Task: estimate the r2SCAN result for Ba2AgSi3 (Fmmm, No. 69).
Answer: average Bader volume per Ba atom 27.9 Å3, average Bader volume per Ag atom 26.1 Å3 and average Bader volume per Si atom 26.0 Å3

Q: What does r2SCAN give for Ni2CoS4 (Imma, No. 74)?
A: The average Bader volume per Ni atom is 10.8 Å3, the average Bader volume per Co atom is 8.9 Å3 and the average Bader volume per S atom is 17.9 Å3.

Task: estimate the r2SCAN result for Sr3PdCu (P21/m).
Answer: average Bader volume per Sr atom 27.4 Å3, average Bader volume per Pd atom 44.3 Å3 and average Bader volume per Cu atom 40.3 Å3

Q: What does r2SCAN+rVV10 give for hexagonal MnTe?
A: The average Bader volume per Mn atom is 13.5 Å3 and the average Bader volume per Te atom is 34.6 Å3.

Task: estimate the r2SCAN+U+rVV10 result for WCl4 (P-1).
Answer: average Bader volume per W atom 13.2 Å3 and average Bader volume per Cl atom 27.5 Å3

Task: estimate the r2SCAN+U result for MgTiO(BO3) (P21/c, No. 14).
Answer: average Bader volume per Mg atom 4.7 Å3, average Bader volume per Ti atom 8.3 Å3, average Bader volume per B atom 1.5 Å3 and average Bader volume per O atom 13.7 Å3

Q: What does r2SCAN give for Li3Rh2Zn (Fddd, No. 70)?
A: The average Bader volume per Li atom is 3.4 Å3, the average Bader volume per Rh atom is 26.6 Å3 and the average Bader volume per Zn atom is 16.8 Å3.

Task: estimate the r2SCAN result for LaOF (Pnma, No. 62).
Answer: average Bader volume per La atom 18.3 Å3, average Bader volume per O atom 16.0 Å3 and average Bader volume per F atom 13.4 Å3

Task: estimate the r2SCAN result for Ti6MnGa3 (P21/m, No. 11).
Answer: average Bader volume per Ti atom 12.1 Å3, average Bader volume per Mn atom 19.1 Å3 and average Bader volume per Ga atom 20.6 Å3

Q: What does r2SCAN give for HfB2O5 (P21/c, No. 14)?
A: The average Bader volume per Hf atom is 9.8 Å3, the average Bader volume per B atom is 1.1 Å3 and the average Bader volume per O atom is 11.2 Å3.

Task: estimate the r2SCAN result for Ba13Ca2 (P-1, No. 2).
Answer: average Bader volume per Ba atom 60.7 Å3 and average Bader volume per Ca atom 78.2 Å3

Q: What does r2SCAN give for La3AuSn3 (C2/m, No. 12)?
A: The average Bader volume per La atom is 25.6 Å3, the average Bader volume per Au atom is 28.3 Å3 and the average Bader volume per Sn atom is 33.6 Å3.

Q: What does r2SCAN give for LaCoRhAs2 (P4/nmm)?
A: The average Bader volume per La atom is 19.8 Å3, the average Bader volume per Co atom is 12.6 Å3, the average Bader volume per Rh atom is 18.0 Å3 and the average Bader volume per As atom is 18.1 Å3.

Task: estimate the r2SCAN result for Cr4MnRh15 (P4/mmm, No. 123).
Answer: average Bader volume per Cr atom 9.6 Å3, average Bader volume per Mn atom 9.9 Å3 and average Bader volume per Rh atom 14.9 Å3

Q: What does r2SCAN give for Co2RhGa3 (P4/mmm, No. 123)?
A: The average Bader volume per Co atom is 12.0 Å3, the average Bader volume per Rh atom is 16.0 Å3 and the average Bader volume per Ga atom is 11.2 Å3.

Q: What does r2SCAN+rVV10 give for Sr2AuSb2 (C2/m, No. 12)?
A: The average Bader volume per Sr atom is 20.8 Å3, the average Bader volume per Au atom is 30.8 Å3 and the average Bader volume per Sb atom is 40.5 Å3.